DFT results

With rSCAN, we obtain for Rb2CuAgZn2Se4 (C2/m) (remark: doubtful: it includes the strain energy of another functional's geometry) an alloy formation enthalpy from the Cmme parent compounds RbAgZnSe$_{2}$ and RbCuZnSe$_{2}$ of -0.805 meV per atom.